Simulation summary

When the magnesium tin arsenide MgSn2As2 [C2] (no spin) is calculated with r2SCAN+rVV10, the ρ_calc is 4.75 g cm⁻³ and the E_coh is 3.28 eV per atom.
We ran rev-vdW-DF2 on C42H22O2N6S8 [P-1] and found that its ρ_calc is 1.70 g cm⁻³ and its formation energy ΔEcp relative to the most competing phases is 264 meV per atom.
We ran r2SCAN+rVV10 on the gallium tin oxide Ga2Sn2O3 [P-3] and found that its ρ_calc is 5.88 g cm⁻³, its formation energy ΔEcp relative to the most competing phases is 75 meV per atom, its E_coh is 4.54 eV per atom and its electronic DOS g(EF) is 0.10 per eV per atom.
In the lab, NiTiO3 (hexagonal, R-3) shows a density of 5 g/cm³ (298 K). We ran r2SCAN+U on LiNbO3-type NiTiO3 and found that its ρ_calc is 5.08 g cm⁻³ and its formation energy ΔEcp relative to the most competing phases is 10 meV per atom.
We ran r2SCAN+rVV10 on the zirconium tungsten molybdenum oxide ZrWMoO7 [P2_1] and found that its ρ_calc is 6.81 g cm⁻³, its formation energy ΔEcp relative to the most competing phases is 30 meV per atom, its E_coh is 6.72 eV per atom and its electronic DOS g(EF) is 0.05 per eV per atom.
Experiment gives InF3 (hexagonal, R-3c) a density of 4.39 g/cm³ (298 K). When the indium fluoride InF3 [R-3c] (no spin) is calculated with r2SCAN+U, the ρ_calc is 4.82 g cm⁻³.
As measured, BiNbO4 (phase not stated) has a density of 7.297 g/cm³ (from XRD lattice parameters). We ran r²SCAN on BiNbO4 [Cc] and found that its ρ_calc is 5.57 g cm⁻³ and its E_coh is 5.54 eV per atom.
When the lutetium nickel oxide LuNiO2 [P2_1/m] is calculated with r2SCAN+U, the ρ_calc is 7.69 g cm⁻³ and the formation energy ΔEcp relative to the most competing phases is 305 meV per atom.
We ran r2SCAN+rVV10 on Hf2 O6 Te1 [P2_1/c] and found that its ρ_calc is 8.58 g cm⁻³, its formation energy ΔEcp relative to the most competing phases is 27 meV per atom and its E_coh is 6.59 eV per atom.
We ran r²SCAN on the cesium lithium magnesium hydride CsLiMgH4 [R3m] and found that its ρ_calc is 2.60 g cm⁻³, its formation energy ΔEcp relative to the most competing phases is 33 meV per atom and its E_coh is 2.24 eV per atom.
When the titanium vanadium oxide TiV2O6 [P-1] is calculated with r2SCAN+U, the ρ_calc is 3.89 g cm⁻³ and the formation energy ΔEcp relative to the most competing phases is 8 meV per atom.
We ran r²SCAN on Ge2 Mn1 Ti1 V1 Zr1 [Pmc2_1] and found that its ρ_calc is 6.68 g cm⁻³, its formation energy ΔEcp relative to the most competing phases is 40 meV per atom, its E_coh is 4.97 eV per atom and its electronic DOS g(EF) is 0.42 per eV per atom.
We ran r2SCAN+rVV10 on intermetallic Mn2Pd [Cmcm] and found that its ρ_calc is 8.18 g cm⁻³, its E_coh is 4.13 eV per atom and its electronic DOS g(EF) is 0.639 per eV per atom.
We ran r2SCAN+rVV10 on Sr2CdO2I2 [P21/c] and found that its ρ_calc is 5.43 g cm⁻³, its formation energy ΔEcp relative to the most competing phases is 38 meV per atom and its E_coh is 4.07 eV per atom.
When C13Sb2H2Br6 [P-1] is calculated with r2SCAN+rVV10, the ρ_calc is 3.65 g cm⁻³, the formation energy ΔEcp relative to the most competing phases is 42 meV per atom and the E_coh is 5.41 eV per atom.
We ran r2SCAN+rVV10 on the copper mercury tin oxide Cu2Hg2SnO5 [P1] and found that its ρ_calc is 8.94 g cm⁻³, its formation energy ΔEcp relative to the most competing phases is 69 meV per atom, its E_coh is 3.67 eV per atom and its electronic DOS g(EF) is 0.05 per eV per atom.